Computed values

compound	case	method	remark	total germanium spin population [electrons]	total nitrogen spin population [electrons]	total oxygen spin population [electrons]	total yttrium spin population [electrons]
hexagonal GeO2	yttrium incorporated on the germanium sublattice next to nitrogen incorporated on the oxygen sublattice (Y_Ge–N_O), q = +1, S = 1/2, approximately C1 symmetry	PBEsol on HSE06 geometries	a lower, rearranged state exists	0.01	0.63	0.35	0.01